Simulation summary

Calculations on the aqueous-phase ligand exchange between [WO2(H3SiO4)(OH)(H2O)2] and H4SiO4 yielding [WO2(H3SiO4)2(H2O)2] + H2O (ligand, in any protonation state: silicate) with ωB97M-V/SMD//B3LYP-D4 with no outer waters (remark: not checked against measurements, and ωB97M-V/SMD's mean absolute error on binding constants is 8.1 log units) yield a log10 of the equilibrium constant at 25 °C of 0.3 and a standard Gibbs energy of reaction at 25 °C of -1.8 kJ/mol.
Calculations on the aqueous equilibrium [TaO(OH)3(H2O)2] + C2H4O3 ⇌ [Ta(C2H2O3)(OH)3(H2O)] + 2 H2O (ligand, in any protonation state: glycolate) with LC-ωPBE-D3(BJ)/SMD//B3LYP-D4 with no outer waters (remark: not checked against measurements, and ωB97M-V/SMD's mean absolute error on binding constants is 8.1 log units) yield a log10 of the equilibrium constant at 25 °C of 11.2.
Calculations on the formation of [Ti(C6H4O2)(OH)2(H2O)2] from [Ti(OH)4(H2O)2] and C6H6O2 in aqueous solution with release of 2 H2O (ligand, in any protonation state: catecholate) with r2SCAN-D4/SMD//B3LYP-D4 with no outer waters (remark: not checked against measurements, and ωB97M-V/SMD's mean absolute error on binding constants is 8.1 log units) yield a log10 of the equilibrium constant at 25 °C of 7.7.
With ωB97M-V/SMD//B3LYP-D4 with 12 explicit outer waters, we obtain for the aqueous equilibrium [TiO(H2O)5]²⁺ + Cl⁻ + H⁺ ⇌ [TiCl(OH)(H2O)4]²⁺ + H2O (remark: not checked against measurements, and ωB97M-V/SMD's mean absolute error on binding constants is 1.8 log units) a log10 of the equilibrium constant at 25 °C of -2.3 and a standard Gibbs energy of reaction at 25 °C of 13.1 kJ/mol.